First-principles data

According to SCAN, TaNbGe [P3m1] has a formation energy of -0.01 eV per atom.

According to LDA, lithium bismuthate (LiBiO₃) [R3c, No. 161] has a formation energy of -1.54 eV per atom.